MACE-MPA-0 (machine-learned potential) gives YAuNi (Imma) a B0 of 94 GPa.

r2SCAN+SOC gives ordered Rb0.5K1.5NaAs (#156) a cell volume per atom of 33.2 Å³ per atom.

LDA+SOC gives Zn2Ge (Fm-3m) (on the lattice of Zn2Si) a calculated band gap of 0.00 eV.

PET-OMat-S (machine-learned potential) predicts that YAg2Si2 (#139) (remark: without LO-TO splitting) has a highest phonon wavenumber at q = 0 (without LO–TO splitting) of 462 cm-1.

r2SCAN+D3(BJ) gives montroydite (HgO) (remark: without LO-TO splitting) a highest phonon wavenumber at q = 0 (without LO–TO splitting) of 592 cm-1.

MACE-MPA-0 (machine-learned potential) predicts that Pt2Au3 (#166) (biaxially strained by +1% in the (0001) plane) (remark: without LO-TO splitting) has a highest phonon wavenumber at q = 0 (without LO–TO splitting) of 142 cm-1.

PET-OMat-S (machine-learned potential) predicts that L12-ordered CoPt3 (+1.2% shear, axes [110] and [001]) has a frequency of the lowest Γ-point optical mode (negative values denote imaginary frequencies) of 104.0 cm-1.

PBEsol+D3(BJ) predicts that ordered BaCaZn0.5Cd0.5S3 (#38) (remark: doubtful: it includes the strain energy of another functional's geometry) has a mixing energy relative to BaCaZnS3 and BaCaCdS3 in the Cmcm structure of 2.368 meV per atom.

rev-vdW-DF2 gives AuCuAl (#40) a N(E) within ~0.2 eV of EF of 0.269 states/eV per atom.

MS1 gives CsZnCdBO3Cl2 (#146) a cell volume per atom of 25.5 Å³ per atom.

HISS predicts that HfAu4 (#87) has a cell volume per atom of 17.7 Å³ per atom.

HSE predicts that TaPtZn2 (#99) has a heat of formation of -0.40 eV atom⁻¹.

MGGAC gives K3WO3F3 (#146) a conduction-band effective mass of 3.06 m_e.

r²SCAN gives L12 TiCo3 (Pm-3m) (-1.5% biaxial strain in the (001) plane) (remark: doubtful; without LO-TO splitting) a highest phonon wavenumber at q = 0 (without LO–TO splitting) of 311 cm-1.

PET-OMat-S+D3(BJ) (machine-learned potential) gives MgTe (#166) (under uniaxial strain of -2% in the [11-20] direction) an E_strained − E_unstrained of 1.679 meV per atom and a σ (uniaxial, tension positive) of -0.794 GPa.

WC gives CsInW2O8 (#164) (biaxially strained by -3% in the (10-10) plane) a cell volume per atom of 19.6 Å³ per atom.

r²SCAN predicts that MoIr5 (#10) has a unit-cell parameter a of 3.858 Å, a lattice parameter b of 3.874 Å, a unit cell dimension c of 6.083 Å, a ρ of 20.36 g/cm³, an average nearest-neighbor distance of 2.688 Å and a Mo–neighbour distance averaged over the 12 closest atoms of 2.710 Å.

r²SCAN gives ordered Ba0.25Sr0.5Ca0.25Se (#65) (remark: without LO-TO splitting) a highest phonon wavenumber at q = 0 (without LO–TO splitting) of 197 cm-1.

rMS-RPBEl gives LaLuV2O8 (I-4m2) a cell volume per atom of 14.4 Å³ per atom.

GGA-PBEsol gives Sc4SnO8 (C2/m) (remark: without LO-TO splitting) a highest phonon wavenumber at q = 0 (without LO–TO splitting) of 677 cm-1.

r²SCAN gives HfAl5 (Cmmm) a unit-cell parameter a of 4.023 Å, a lattice parameter b of 12.58 Å, a unit cell dimension c of 3.951 Å, a ρ of 5.205 g/cm³, an average nearest-neighbor distance of 2.820 Å and a distance from hafnium to the closest atom in its first coordination shell of 2.819 Å.

optB88-vdW gives AgIn5 (#123) a calculated band gap of 0.00 eV.

vdW-DF predicts that Ruddlesden-Popper Ba2ZrO4 (I4/mmm) (+2% uniaxial strain along [100], other dimensions held) has an E_strained − E_unstrained of 4.128 meV per atom and a σ (uniaxial, tension positive) of 3.571 GPa.

HSE gives ZnGa3Al4 (#44) (remark: doubtful: it includes the strain energy of another functional's geometry) a heat of formation of 0.09 eV atom⁻¹.

HSE gives ScAg4Al (#216) (cell parameters taken from ScCu4Al) (remark: without LO-TO splitting) a highest phonon wavenumber at q = 0 (without LO–TO splitting) of 477 cm-1.

r²SCAN gives WPtRu (P4/nmm) (on the lattice of WPtCu) an electron-phonon resistivity at 300 K of 18.8 μΩ·cm.

r²SCAN gives ordered MgS0.4Te0.6 (#119) a calculated band gap of 2.91 eV.

HSE predicts that In2Al3GaAs4Sb2 (#8) has a harmonic average of the effective mass of holes over crystal directions of 0.161 m_e and a mixing energy relative to InGa2As2Sb and InAl2As2Sb in the Cm structure of 0.855 meV per atom.

GGA-PBEsol predicts that Rb2LiAlF6 (P-3m1) (-3% biaxial strain in the (11-20) plane, other dimensions held) has an E_strained − E_unstrained of 6.493 meV per atom and a mean in-plane stress σ∥ (positive = tensile) of -2.587 GPa.

HSE gives chalcopyrite MgGeP2 (biaxially strained by +2% in the (100) plane, cell otherwise fixed) (remark: without LO-TO splitting) a highest phonon wavenumber at q = 0 (without LO–TO splitting) of 373 cm-1.

RPA@r2SCAN predicts that AgCu (P63/mmc) has a heat of formation of 0.37 eV atom⁻¹.

GGA-PBEsol predicts that ordered Cd0.75Hg0.25Se (#160) (remark: without LO-TO splitting) has a highest phonon wavenumber at q = 0 (without LO–TO splitting) of 191 cm-1.